Calculated properties

Calculations on KBaBi (P-62m, No. 189) with AM05 (remark: doubtful: the gap is so narrow that the bands may be inverted) yield a harmonic average of the effective mass of holes over crystal directions of 0.148 m₀.